At the DFT-PBEsol level, F migration along the Σ5 (310)[001] symmetric tilt grain boundary in fcc Rh (remark: the same calculation in r2SCAN missed its lab check) shows a segregation energy, E_seg, with respect to the most stable bulk site in Rh (negative for attraction) of -1.56 eV.